ruthenium (space group Fm-3m, no. 225), Hf replacing Ru at the coherent twin interface with (111) twin plane by PBEsol on r2SCAN geometries (remark: not checked against measurements) -> segregation energy at the site closest to the fault plane (negative = bound) 0.240 eV, segregation energy at the lowest-energy site near the fault (negative = bound) -0.092 eV
gallium nitride (space group P6₃mc, no. 186), substitutional Be solute on the Ga site at the (0001) growth fault (I1), defect charge of -1 by r2SCAN (remark: not checked against measurements) -> dopant segregation energy at the site closest to the fault plane, taken from the side of the polar fault with the lower dopant energy, negative values meaning segregation is favored 0.081 eV, dopant segregation energy at the most favorable site near the fault, taken from the side of the polar fault with the lower dopant energy, negative values meaning segregation is favored 0.001 eV